In-Ga-Zn oxide (amorphous, 10:1:1 metal atomic ratio), 12 O atoms (those within 4 Å of the defect) at interstitial H (charge -1; as H on metal; nearest metals In at 1.8 Å, In at 2.7 Å, In at 2.7 Å, In at 3.1 Å and In at 3.1 Å) | DFT-r2SCAN (remark: not checked against measurements; a learned potential made the glass; usually not the lowest form at this charge; without the cell's charged background, about 0.2 eV higher per unit of positive charge) | average initial-state O 1s core-level binding energy shift relative to the same atoms in the defect-free structure: -0.16 eV
In-Ga-Zn oxide (amorphous, 4:2:3 metal atomic ratio), 12 O atoms (those within 4 Å of the defect) at an O vacancy (charge +2; the missing O was bonded to 2 In and 1 Zn; nearest metals Zn at 2.0 Å, In at 2.4 Å, In at 2.6 Å, In at 3.1 Å and Zn at 3.1 Å) | DFT-r2SCAN (remark: not checked against measurements; a learned potential made the glass; without the cell's charged background, about 0.2 eV higher per unit of positive charge) | average initial-state O 1s core-level binding energy shift relative to the same atoms in the defect-free structure: 0.19 eV
a-InGaZnO4 at a low density of 4.75 g/cm³, 13 O atoms (those within 4 Å of the defect) at an O vacancy holding one H (charge -1; as H on metal; the missing O was bonded to 2 In, 1 Ga and 1 Zn; nearest metals Ga at 1.7 Å, Zn at 2.6 Å, In at 2.6 Å, In at 3.0 Å and Zn at 3.4 Å) | DFT-r2SCAN (remark: not checked against measurements; a learned potential made the glass; it may ionize in a larger cell; metals trap two of the electrons, and in HSE06 such forms are almost never as stable as charge +1; includes a lasting rearrangement of the glass; without the cell's charged background, about 0.2 eV higher per unit of positive charge) | average initial-state O 1s core-level binding energy shift relative to the same atoms in the defect-free structure: -0.20 eV
a-InGaO (In:Ga = 1:5), 14 non-hydroxyl O atoms (those within 4 Å of the defect) at interstitial H (charge +1; as a hydroxyl; nearest metals Ga at 2.3 Å, Ga at 2.4 Å, Ga at 2.5 Å, In at 3.1 Å and In at 3.2 Å) | DFT-r2SCAN (remark: not checked against measurements; a learned potential made the glass; without the cell's charged background, about 0.2 eV higher per unit of positive charge) | average initial-state O 1s core-level binding energy shift relative to the same atoms in the defect-free structure: 0.16 eV
In-Ga-Zn oxide (amorphous, 1:4:1 metal atomic ratio), 15 O atoms (those within 4 Å of the defect) at an O vacancy holding one H (charge -1; as H on metal; the missing O was bonded to 1 In and 2 Ga; nearest metals Ga at 1.5 Å, In at 1.6 Å, Ga at 2.3 Å, Ga at 3.3 Å and Zn at 3.6 Å) | DFT-r2SCAN (remark: not checked against measurements; a learned potential made the glass; metals trap two of the electrons, and in HSE06 such forms are almost never as stable as charge +1; without the cell's charged background, about 0.2 eV higher per unit of positive charge) | average initial-state O 1s core-level binding energy shift relative to the same atoms in the defect-free structure: -0.13 eV
In-Ga-Zn oxide (amorphous, 4:1:1 metal atomic ratio), 12 O atoms (those within 4 Å of the defect) at an O vacancy (charge 0; the missing O was bonded to 4 In; nearest metals In at 1.6 Å, In at 2.0 Å, In at 2.2 Å, In at 2.6 Å and Ga at 3.7 Å) | DFT-r2SCAN (remark: not checked against measurements; a learned potential made the glass; it may ionize in a larger cell) | average initial-state O 1s core-level binding energy shift relative to the same atoms in the defect-free structure: 0.21 eV
a-InGaO (In:Ga = 2:1), 108 O atoms, quenched structure 1, no defects | DFT-r2SCAN (remark: not checked against measurements; a learned potential made the glass) | initial-state O 1s BE shift vs. the overall O mean, averaged over the 35 atoms with 2 In and 1 Ga nearest neighbors: -0.14 eV | initial-state O 1s BE shift vs. the overall O mean, averaged over the 9 atoms with 2 In and 2 Ga nearest neighbors: 0.33 eV | average initial-state chemical shift in O 1s binding energy for the 11 sites that are 3-fold coordinated by indium, referenced to the mean over all oxygen sites: -0.31 eV | initial-state O 1s BE shift vs. the overall O mean, averaged over the 17 atoms with 3 In and 1 Ga nearest neighbors: 0.09 eV | average initial-state chemical shift in O 1s binding energy for the 20 sites that are 4-fold coordinated by indium, referenced to the mean over all oxygen sites: 0.03 eV | initial-state O 1s BE shift vs. the overall O mean, averaged over the 13 atoms with 1 In and 2 Ga nearest neighbors: 0.10 eV
a-InGaO (In:Ga = 3:1), 16 O atoms (those within 4 Å of the defect) at an O vacancy holding two H (charge 0; as two H on metals; the missing O was bonded to 1 In and 2 Ga; nearest metals Ga at 1.8 Å, In at 2.2 Å, Ga at 2.5 Å, Ga at 2.9 Å and Ga at 3.5 Å) | DFT-r2SCAN (remark: not checked against measurements; a learned potential made the glass) | average initial-state O 1s core-level binding energy shift relative to the same atoms in the defect-free structure: 0.00 eV
amorphous In-Ga oxide (In:Ga = 1:2), 14 non-hydroxyl O atoms (those within 4 Å of the defect) at interstitial H (charge +1; as a hydroxyl; nearest metals Ga at 2.5 Å, Ga at 2.6 Å, In at 2.7 Å, Ga at 2.7 Å and In at 2.9 Å) | DFT-r2SCAN (remark: not checked against measurements; a learned potential made the glass; includes a lasting rearrangement of the glass; without the cell's charged background, about 0.2 eV higher per unit of positive charge) | average initial-state O 1s core-level binding energy shift relative to the same atoms in the defect-free structure: 0.20 eV
a-GaZnO (Ga:Zn = 5:1), 14 non-hydroxyl O atoms (those within 4 Å of the defect) at interstitial H (charge -1; as a hydroxyl; nearest metals Ga at 2.3 Å, Zn at 2.8 Å, Ga at 3.0 Å, Ga at 3.1 Å and Ga at 3.1 Å) | DFT-r2SCAN (remark: not checked against measurements; a learned potential made the glass; metals trap two of the electrons, and in HSE06 such forms are almost never as stable as charge +1; without the cell's charged background, about 0.2 eV higher per unit of positive charge) | average initial-state O 1s core-level binding energy shift relative to the same atoms in the defect-free structure: -0.13 eV
In-Ga-Zn oxide (amorphous, 3:1:1 metal atomic ratio), 10 O atoms (those within 4 Å of the defect) at an O vacancy (charge +2; the missing O was bonded to 1 In and 3 Zn; nearest metals Zn at 2.2 Å, Zn at 2.6 Å, In at 2.7 Å, Zn at 2.7 Å and Zn at 3.3 Å) | DFT-r2SCAN (remark: not checked against measurements; a learned potential made the glass; without the cell's charged background, about 0.2 eV higher per unit of positive charge) | average initial-state O 1s core-level binding energy shift relative to the same atoms in the defect-free structure: 0.15 eV
In-Ga-Zn oxide (amorphous, 5:1:6 metal atomic ratio), 11 O atoms (those within 4 Å of the defect) at an O vacancy (charge +2; the missing O was bonded to 2 In and 2 Zn; nearest metals Zn at 2.0 Å, Zn at 2.4 Å, In at 2.4 Å, In at 2.7 Å and Zn at 3.0 Å) | DFT-r2SCAN (remark: not checked against measurements; a learned potential made the glass; without the cell's charged background, about 0.2 eV higher per unit of positive charge) | average initial-state O 1s core-level binding energy shift relative to the same atoms in the defect-free structure: 0.27 eV
In-Ga-Zn oxide (amorphous, 2:1:1 metal atomic ratio), 12 O atoms (those within 4 Å of the defect) at interstitial H (charge -1; as H on metal; nearest metals Ga at 1.6 Å, Zn at 2.4 Å, In at 2.7 Å, In at 3.3 Å and In at 3.3 Å) | DFT-r2SCAN (remark: not checked against measurements; a learned potential made the glass; usually not the lowest form at this charge; without the cell's charged background, about 0.2 eV higher per unit of positive charge) | average initial-state O 1s core-level binding energy shift relative to the same atoms in the defect-free structure: -0.20 eV
amorphous In-Ga-Zn oxide (In:Ga:Zn = 1:1:2), 22 non-hydroxyl O atoms (those within 4 Å of the defect) at an O vacancy holding two H (charge +2; as one H on metal and a hydroxyl; the missing O was bonded to 1 In and 3 Zn; nearest metals Zn at 2.0 Å, Zn at 2.0 Å, In at 2.1 Å, Zn at 2.4 Å and Zn at 3.6 Å) | DFT-r2SCAN (remark: not checked against measurements; a learned potential made the glass; without the cell's charged background, about 0.2 eV higher per unit of positive charge) | average initial-state O 1s core-level binding energy shift relative to the same atoms in the defect-free structure: 0.22 eV
amorphous InGa3Zn2O8 capped with amorphous HfO2, model's 5 O atoms bonded to two Zn, one Ga and one In in the amorphous InGa3Zn2O8 in a stack | PBEsol on HSE06 geometries (remark: atoms' shifts narrowly missed their lab check; one small model of the interface) | average O 1s binding-energy shift in the initial-state approximation, referenced to the mean of the oxygen atoms inside the amorphous InGa3Zn2O8: -0.07 eV | lowest initial-state O 1s BE shift with respect to the average line position inside the a-InGa3Zn2O8: -0.33 eV | upper end of the range of initial-state O 1s binding-energy shifts from the average line inside the a-InGa3Zn2O8: 0.23 eV
amorphous SiO2 on (010) β-Ga2O3, model's 56 O atoms bonded to three Ga in the β-Ga2O3 in a stack | PBEsol on HSE06 geometries (remark: atoms' shifts narrowly missed their lab check; one small model of the interface) | mean initial-state O 1s binding-energy shift (relative to the mean line inside the β-Ga2O3): -0.14 eV | lowest initial-state O 1s binding-energy shift (relative to the mean line inside the β-Ga2O3): -0.98 eV | highest initial-state O 1s binding-energy shift (relative to the mean line inside the β-Ga2O3): 0.58 eV